Simulation summary

| crystal | symmetry | case | functional | result |
|---|---|---|---|---|
| cubic sodium tetraselenophosphate | I$\bar{4}$3m | - | a fit to the RPA's screening (on r2SCAN's bands) | range-separation parameter of the model dielectric function 1.15 Å⁻¹ |
| La$_{2}$Y$_{4}$O$_{9}$ | C2/m | - | HSE | theoretical smallest valence-to-conduction band separation at the same k-point 5.18 eV |
| Ti$_{6}$SnBAs | P$\bar{6}$ | spin polarisation off | r²SCAN | shear modulus 93 GPa; Young's modulus 229 GPa |
| RbSc$_{2}$O$_{3}$F | P2$_{1}$/m | - | r2SCAN+rVV10 | net magnetic moment μ 0.00 μ_B/atom |